compound	symmetry	system	functional	remark	result
intermetallic MoCo₃	No. 59	(100) slab, thickness t = 4.0 Å	optPBE-vdW	-	electronic density of states near the Fermi level (within about 0.2 eV) 1.190 states/eV per atom; degree of spin polarisation around E_F -39.59 %; highest spin magnetic moment among all atomic sites 1.005 μ_B
tetragonal SrHfO3	I4/mcm	Na substituting for Hf, 12.5% Na	r²SCAN	-	a 5.748 Å; unit-cell parameter c 8.316 Å; mean dopant-site bond length (CN = 6) 2.186 Å; volume change per atom 1.115 %
calcium rhodium boride Ca₂Rh₆B	No. 225	-	BEEF-vdW	doubtful: it includes the strain energy of another functional's geometry	enthalpy of formation -0.35 eV/atom
La₃CSb	No. 221	-	r²SCAN	-	VRH Poisson's ratio 0.247; v_L (polycrystal) 4.318 km/s; shear sound speed (polycrystalline) 2.504 km/s; Debye temperature derived from elastic moduli 272.6 K